First-principles data

HSE06 (relaxed in HSE06) predicts that chlorine substituting for oxygen in amorphous InGaZnO$_{4}$ with a low density of 5.24 g/cm³ (on O site, pre-defect bond distances to Ga/Zn/In = 1.82/1.90/2.11 Å) (remark: a learned potential made the glass; not checked against measurements; one site in one model; the ion has left its site, so it's more like an interstitial near a neutral vacancy) has a (+1/-1) defect level below the bottom of the conduction band of -0.13 eV.
HSE06 (relaxed in HSE06) predicts that interstitial O in a non-crystalline In-Ga-Zn mixed oxide (In:Ga:Zn = 10:1:1 by moles of metal) (at a site where it rests at charge 0 as a peroxide ion, with O bonded to In at 2.24 Å, Ga at 2.26 Å, In at 2.27 Å, and O bonded to In at 2.14 Å, In at 2.29 Å) (remark: a learned potential made the glass; not checked against measurements, and a related check on crystals missed; one site in one model) has a (0/-1) defect level below the bottom of the conduction band of 0.19 eV, a (-1/-2) defect level below the bottom of the conduction band of 0.83 eV, a (0/-2) defect level above the top of the valence band of 1.59 eV, a (0/-1) defect level above the top of the valence band of 1.91 eV and a (-1/-2) defect level above the top of the valence band of 1.27 eV.
DD-PBE0 predicts that one N atom replacing one O atom in amorphous In-Ga-Zn oxide (In:Ga:Zn atomic ratio 1:1:4) (at an O position whose bonds measured 1.84 and 1.88 Å to Ga and 2.02 and 2.25 Å to Zn before the defect was created) (remark: a learned potential made the glass; not checked against measurements, and a related check on crystals missed; a single hole may be bound too weakly; one site in one model) has a (+1/0) defect level below the bottom of the conduction band of 0.80 eV and a (+1/0) defect level above the top of the valence band of 2.47 eV.
DD-PBE0 predicts that one N atom replacing one O atom in amorphous In-Ga-Zn oxide (In:Ga:Zn atomic ratio 4:1:1) (O site originally coordinated by four In atoms at 2.05, 2.18, 2.26 and 2.46 Å) (remark: a learned potential made the glass; not checked against measurements, and a related check on crystals missed; one site in one model) has a (+1/-1) defect level below the bottom of the conduction band of 0.69 eV and a (+1/-1) defect level above the top of the valence band of 2.27 eV.
r²SCAN gives nitrogen substituting for oxygen in amorphous indium zinc oxide with In:Zn = 2:1 (O site originally coordinated by four In atoms at 2.05, 2.10, 2.20 and 2.34 Å) (remark: a learned potential made the glass; not checked against measurements, and a related check on crystals missed; the RPA puts such levels lower in energy; one site in one model; in a larger cell the conduction band may take its electrons) a (+1/-1) defect level below the bottom of the conduction band of -0.41 eV.
HISS predicts that N on O's site in amorphous In-Ga-Zn oxide (In:Ga:Zn = 5:1:3) (at an O site originally bonded to Ga at 1.79 Å, Zn at 1.88 Å, In at 2.10 Å) (remark: a learned potential made the glass; not checked against measurements, and a related check on crystals missed; one site in one model) has a (+1/-1) defect level below the bottom of the conduction band of 0.24 eV and a (+1/-1) defect level above the top of the valence band of 2.72 eV.
r²SCAN gives self-trapped holes (peroxide, charge state +2) in amorphous Ga-Zn-O (Ga:Zn = 2:1) (located within a few Å of an O atom contributing to the VBM, whose bonds were originally 1.82 Å to Ga and 1.90 and 1.94 Å to Zn) (remark: a learned potential made the glass; not checked against measurements, and a related check on crystals missed; one site in one model) a (+2/0) defect level below the bottom of the conduction band of 2.01 eV and a (+2/0) defect level above the top of the valence band of 0.03 eV.
DD-PBE0 predicts that one N atom replacing one O atom in amorphous In-Ga-Zn oxide (In:Ga:Zn atomic ratio 4:2:3) (O site originally coordinated by Ga (1.85 Å) and two In (2.09 and 2.14 Å)) (remark: a learned potential made the glass; not checked against measurements, and a related check on crystals missed; a single hole may be bound too weakly; one site in one model) has a (+1/0) defect level below the bottom of the conduction band of 1.54 eV and a (+1/0) defect level above the top of the valence band of 1.52 eV.
HISS predicts that V_O in amorphous In-Ga-O (In:Ga = 2:1 at. ratio) (180-atom supercell, sample 8) (remark: a learned potential made the glass; not checked against measurements) has an E$_{C}$ − ε(+2/0) with each charge state at its lowest-energy site of -0.47 eV.
DD-PBE0 gives oxygen vacancy in amorphous In–Ga–Zn–O (In:Ga:Zn = 1:1:2) (162-atom supercell, sample 3) (remark: a learned potential made the glass; not checked against measurements) an E$_{C}$ − ε(+2/0) with each charge state at its lowest-energy site of 0.15 eV.
HISS gives O_i defect in amorphous In-Zn oxide, cation ratio In:Zn = 1:1 (at a site where it rests at charge 0 as a peroxide ion, with O bonded to In at 2.19 Å, In at 2.23 Å, In at 2.30 Å, and O bonded to Zn at 1.99 Å, In at 2.27 Å) (remark: a learned potential made the glass; not checked against measurements, and a related check on crystals missed; one site in one model; includes a lasting rearrangement of the glass) a (0/-2) defect level below the bottom of the conduction band of 1.19 eV and a (0/-2) defect level above the top of the valence band of 1.57 eV.
HISS predicts that N on O's site in amorphous Ga-Zn oxide (Ga:Zn = 1:5) (at an O site originally bonded to Zn at 1.85 Å, Zn at 1.94 Å, Zn at 2.02 Å, Zn at 2.44 Å) (remark: a learned potential made the glass; not checked against measurements, and a related check on crystals missed; one site in one model; includes a lasting rearrangement of the glass) has a (+1/-1) defect level below the bottom of the conduction band of 1.22 eV and a (+1/-1) defect level above the top of the valence band of 2.23 eV.